- surface-fluorinated β-Ga2O3(010), 11.6 F nm⁻², reaction Ga(en)* + 3 F* → Ga vacancy + GaF3(en)(g) (en = ethylenediamine) at a top Ga atom (originally bonded to 3 F and 2 O), 1.37 nm² supercell: RPBE//r2SCAN+rVV10 (remark: not checked against measurements; the surface is metastable, as it has a lower form) E_des(etch product) 2.52 eV
- α-cristobalite SiO2(101) with 4.9 single silanols per nm², band of the C-H stretch of CH bonded to two C and O (2 modes per cell) at the reacting site after the step O-SiMe3* + [AlMe2(OiPr)]2 → O-Al2Me3(OiPr)2* + SiMe4 (earlier: SiMe3(NMe2) binds at O-H and loses NMe2 as HNMe2), 1.6 nm² cell: r2SCAN+rVV10 (remark: such values missed their lab check in r2SCAN+rVV10; the product may have lower forms) position of the band's lowest-lying mode in the harmonic approximation 2999 1/cm, upper end of the band's harmonic frequency range 3032 1/cm, harmonic IR band position for out-of-plane polarization 3019 1/cm, harmonic vibrational frequency (E ∥ surface) 3010 1/cm
- 4H-SiC, substitutional Al impurity at the Si site neighboring an interstitial O atom, ground-state configuration in each charge state: DD-r2SCAN (remark: not checked against measurements) ΔV_rel (q = +1, E_F = E_V) 12.5 Å^3, relaxation volume in charge state +1 with the Fermi level at the conduction band minimum 13.0 Å^3, change in formation energy per unit tensile biaxial strain in the (001) plane for charge state +1 with the Fermi level at the valence band maximum -324 meV/%, strain derivative of the defect formation energy for uniaxial stress along [100] (tensile strain positive), charge state +1, E_F at the VBM, minimum over defect orientations -147 meV/%, max. dE_f/dε over orientations (uniaxial stress ∥ [100], tensile ε > 0, q = +1, E_F = E_VBM) -94 meV/%
- CuAu-I ordered InGaAs2, substitutional Nb impurity at the Ga site, chemically ordered alloy, most stable configuration at every charge state: hybrid DFT (HSE06) (remark: not checked against measurements) E_f(strained) − E_f(unstrained) for q = +1 at E_F = E_VBM, hydrostatic ΔV/V_0 = -1.5% 49 meV, E_f(strained) − E_f(unstrained) for q = +1 at E_F = E_VBM, hydrostatic ΔV/V_0 = +1.5% -46 meV, E_form(ε_biax = -2%) − E_form(ε_biax = 0), (001) plane, q = +1, E_F = E_V 176 meV, E_form(ε_biax = +2%) − E_form(ε_biax = 0), (001) plane, q = +1, E_F = E_V -134 meV, change in defect formation energy at -1% strain under uniaxial stress along [100] of the tetragonal cell for charge state +1, Fermi level at the VBM 80 meV, change in defect formation energy at +1% strain under uniaxial stress along [100] of the tetragonal cell for charge state +1, Fermi level at the VBM -8 meV
- initially bare Al(111), then modified (added Cl: 1.2 per nm²), recoil ejection of Cl from the surface, kick along the outward normal to the Cl atom, which has 1 Cl-Al bond to the surface and is outermost, 0.83 nm² cell at 0 K: r2SCAN molecular dynamics (remark: this method missed its lab check on differences between elements' cohesive energies; the fragment may still share charge with the slab where its flight was stopped) recoil energy threshold 4.58 eV, ratio of threshold recoil energy to frozen-atom removal energy 1.29
- single Pd adatom at an A step (with a square microfacet) of Cu(111): transition-state theory on RPBE with r2SCAN+rVV10's prefactor (remark: the same calculation in r2SCAN+rVV10 missed its lab check on barriers) hop-over (roll-over) step-descent rate per path at 25 °C 7.3 s⁻¹, hop-over (roll-over) step-descent rate per path at 100 °C 1400 s⁻¹, hop-over (roll-over) step-descent rate per path at 250 °C 590000 s⁻¹, hop-over (roll-over) step-descent rate per path at 400 °C 1.6e+07 s⁻¹
- one He atom on free-standing graphene with a trivacancy: HSE06-D3(BJ) on r2SCAN+rVV10 geometries (remark: r2SCAN+rVV10 missed its lab check on the few such cases measured; assumes that the spin changes freely; partly strain, at r2SCAN+rVV10's lattice constant) permeation barrier from the physisorbed state 1.36 eV
- bare GaN(10-10), surface Ga atom (bonded to 3 N, and to O of the adsorbate; 0.1 Å below the adsorbate-free surface's top heavy atom) beside intact adsorbed Mo(CO)6, coverage 1.01 per nm²: HSE06 ΔSCF on r2SCAN+rVV10 geometries (remark: its lab check passed, but had no case like this; its calibration, in a metal, may not carry over) Ga 2p3/2 BE (vs. E_vac of the adsorbate-free surface, one-point calibration to experiment) 1122.00 eV
- gallium zinc oxide (amorphous, 5 Ga per 1 Zn), Ga atom (bonded to 4 O; 3.62 Å from the defect) at an O vacancy holding one H (charge +1; as H on metal; the missing O was bonded to 2 Ga and 1 Zn; nearest metals Ga at 1.6 Å, Zn at 2.3 Å, Ga at 2.8 Å, Ga at 2.8 Å and Ga at 3.2 Å): DFT (r2SCAN) (remark: not checked against measurements; a learned potential made the glass; without the cell's charged background, about 0.2 eV higher per unit of positive charge; with the core hole its sign may differ) initial-state Ga 1s core-level shift (CLS) from the mean Ga binding energy in the defect-free film 0.23 eV, initial-state contribution to the Ga 1s binding energy shift, referenced to the same atom with no defect present 0.04 eV
- interstitial H near the interface of amorphous HfO2 on amorphous Al2O3, 1.1 Å into the amorphous Al2O3 from interface 1, bonded to 1 O at charge +1, bonded to 1 Al + 1 Hf at charge -1: hybrid DFT (HSE06) (remark: one site in one model) total spin magnetization in charge state -1 0.00 μ_B, minimum bond length at the H atom (H–Al bond), charge state -1 1.867 Å, IAO charge on the hydrogen atom (q = -1) -0.28 e
- adsorbate-free Mo(110), band of the bend of SiH bonded to three Mo (the lower in wavenumber of 2 such; one mode per cell) at the reacting site after the step SiH4 → SiH3* + H*, 1.1 nm² surface cell: DFT (PBEsol) (remark: such values missed their lab check in r2SCAN+rVV10; the product may have lower forms) harm. freq. 486 1/cm
- Si–O bond cleavage in SiH3-OH via acid hydrolysis with H3O⁺ in water, 1 M etchant, 3 more waters treated explicitly, associative channel: ωB97M-V/C-PCM//B3LYP-D4 (remark: this method missed its lab check; in ωB97M-V/SMD it lies below a neighboring minimum, so is no barrier from that side; probably too high, as the hydronium must stay beside the bond) G(TS1) − G(separated reactants) for Si–O bond formation with H transfer at 25 °C 36.4 kJ mol⁻¹, Gibbs free energy of TS2 (Si–O bond cleavage with H transfer) relative to the separated reactants at 25 °C 41.3 kJ mol⁻¹
- reaction NiCp(NO)* + H* → Ni(NO)* + CpH* on Ni-terminated δ-Ni2Si(100) (axes b < a < c) precovered with 7.6 H per nm², supercell area of 1.05 nm²: RPBE//rev-vdW-DF2 (remark: the layer rearranges into a higher form than its reference, and a lower one may exist; the surface itself rearranges; the barrier may be too low, as DFT didn't follow the whole path; DFT didn't follow the whole path) activation barrier with respect to the separately adsorbed reactants 1.02 eV
- HCOOH adsorbed on Rh(211) with a precoverage of 9.4 CO nm⁻², supercell area of 1.07 nm²: rev-vdW-DF2 (remark: this method missed its lab check on clean surfaces) E_ad (negative = bound) -0.75 eV, ΔΔE_ads vs. clean surface (positive = weaker binding) 0.24 eV
- AlN:Li,Ti (8.33 and 16.7 cat%, respectively), layered hexagonal structure with the layers fixed flat, stress-free, Al36Ti8Li4N48 SQS supercell, one configuration: r2SCAN+rVV10 effective number of nearest neighbors of N 4.7, average bond distance of N to its bonded neighbors 1.961 Å
- perovskite-phase BaTiO3 with 1 scandium substituted for titanium and 1 hydrogen interstitial for every 8 formula units, zero-stress geometry in P1, lowest-energy atomic arrangement found, axes chosen so that a_pc ≤ b_pc ≤ c_pc: PBEsol on r2SCAN+rVV10 geometries (remark: not checked against measurements) ⟨Z*_aa⟩ of Ba 2.78 e, average Born dynamical charge of Ba along b 2.81 e, mean Born effective charge Z*_cc of Ba 2.78 e, ⟨Z*_aa⟩ of Ti 6.23 e, average Born dynamical charge of Ti along b 5.81 e, mean Born effective charge Z*_cc of Ti 5.57 e
- theta-Al2O3, interstitial Si diffusion, path: the lowest for long-range travel along one line, charge 0: hybrid DFT (HSE06) (remark: not checked against measurements) lowest principal value of the elastic dipole difference, saddle point minus orientation-averaged ground state (positive = expansive) -5.4 eV, ΔP_2 (ΔP_1 ≤ ΔP_2 ≤ ΔP_3), principal values of the saddle-point elastic dipole minus the orientation-averaged ground-state dipole, positive = expansive -1.5 eV, maximum eigenvalue of the elastic dipole difference P_saddle − ⟨P_gs⟩, with ⟨ ⟩ the average over orientations (positive = expansive) 3.4 eV
- inward migration of nitrogen at the stepped (10-15) surface of ruthenium, adsorbed nitrogen at 9.9 atoms per nm² (10 per cell), only the most loosely bound atom leaving the adlayer, from its most favorable surface site to its most favorable site at most 2.15 Å below the surface: r2SCAN+rVV10 on rescaled rev-vdW-DF2 geometries (remark: not checked against measurements; metastable, as a structure with two adatoms bonded lies lower; the saddle leads to a state with another adatom moved) energy barrier for the entire pathway, neglecting zero-point vibrational energy 1.57 eV
- gaseous HfBr(NMe2)3, name: bromotris(dimethylamido)hafnium: binary-encounter-Bethe (BEB) theory on G0W0 levels//ωB97X-D3(BJ) (remark: not checked against measurements) maximum of the total ionization cross section σ_ion(E) for electron collisions 35.3 Å², electron energy at the peak of the ionisation cross section 70 eV
- one H substituting for O in amorphous Al-Sn-Zn oxide (Al:Sn:Zn = 1:2:4), charge 0, H coordinated by 2 Zn (1.60 Å, 1.73 Å), nearest-neighbour O of H at 2.68 Å: DFT (r2SCAN) (remark: a learned potential made the glass) net Bader charge of H -0.43 e
- adsorbate-free Pt(111), surface Pt atom (bonded to 9 Pt, and to O of the adsorbate; 0.1 Å above the adsorbate-free surface's top heavy atom) beside intact adsorbed MoO2Cl2, adsorbed at an areal density of 0.94/nm²: RPBE ΔSCF on r2SCAN+rVV10 geometries (remark: its lab check passed, but had no case like this; partly dissociated, with a bond stretched by over 18%) Pt 4f7/2 core-level binding energy (CLBE, Fermi-level reference, aligned to one measured peak) 71.18 eV, Pt 4f7/2 binding energy shift relative to the substrate peak 0.12 eV
- Co solute at the Mo(110)∥BLG coincidence-lattice interface, 1 solute per 1.12 nm², 16:22 surface-cell coincidence, twist 6.2°, graphene strain -0.1% and -2.6%: RPBE+D4 (remark: the same calculation in r2SCAN missed its lab check; an idealized interface, with no sites tried inside the graphene; its dispersion energy is unsure; its electronic state is unsure) ΔW_sep per solute atom (Rice-Wang), solute on the Mo fracture surface, negative for embrittlement -0.11 eV
- tetragonal (P42/nmc) HfO2 with Sc on 12.5% of the cation sites and W on 6.25% of the cation sites, stress-free, one quasi-random Hf26Sc4W2O64 cell: DFT (r2SCAN) (remark: the same calculation in r2SCAN+rVV10 missed its lab check; the tetragonal cell is distorted, and is tetragonal only on average) direction-averaged clamped-strain static permittivity 36.6, smallest principal component of the clamped static dielectric tensor 22.7, second-largest principal static permittivity at constant strain 40.2, largest principal static dielectric constant at fixed strain 46.8
- hafnon (HfSiO4), substitutional Al impurity at the Si site neighboring a substitutional N impurity at the O site, charge +3, spin 1/2, about C1 symmetry, nucleus: Al with 4 O at 1.70 to 1.81 Å, part of the defect, 2.91 Å from the atom with the most spin: PBEsol on HSE06 geometries quadrupole coupling constant C_Q(²⁷Al) -13.3 MHz, net unpaired spin inside the atomic Voronoi polyhedron 0.001 electrons